Simulation summary

antiperovskite La3InO [Pm-3m], (110) surface; r²SCAN; specific surface energy: 1.1 J/m2
Ga2TeSe2 [Cc]; r2SCAN+rVV10; K0: 38 GPa
9R-MnBaO3(10-11) surface; the study of adsorption in HSE06+D4 (starting from r2SCAN's structures); H2O adsorption energy (HSE06+D4): -1.00 eV
NiSmSi3(131) surface [Cmmm]; RPBE (remark: on (131), next to Ni); RPBE energy barrier for dissociative chemisorption of CH4(g): 1.286 eV; transition-state energy ETS for dissociative adsorption of CH4 with the RPBE functional: 1.29 eV
Sc2Mn3Ir [C2/m]; r²SCAN; V/N: 16 Å³/atom
AgZrMg [P4/nmm]; r²SCAN; V/N: 20 Å³/atom
Sc2MgO4 [Fd-3m]; the study of doping limits (r2SCAN, against HSE06's band edges); depth of the n-type pinning level below the bottom of the conduction band: 0.58 eV; lowest Fermi level attainable by p-type doping, referenced to the VBM: 2.00 eV
PdNiTe [P2_1/m], spin-unpolarized; r²SCAN; V/N: 17 Å³/atom